Simulation summary

At the r2SCAN meta-GGA level, an H that isn't a hydroxyl's at an O vacancy holding one H (charge 0; with one electron trapped on metals) in low-density non-crystalline InGaZnO₄ (mass density 5.24 g/cm³) (remark: not checked against measurements; a learned potential made the glass; such forms are almost never the stable ones; some sites may ionize in a larger cell; some sites aren't minima in HSE06) shows an average isotropic ¹H hyperfine coupling constant over 14 sites of 55 MHz, a minimum isotropic ¹H hyperfine coupling constant over 14 sites of 5 MHz, a ¹H Fermi contact hyperfine coupling (highest of 14 sites) of 149 MHz and a ¹H isotropic HFCC std. dev. (1σ, 14 sites) of 45 MHz.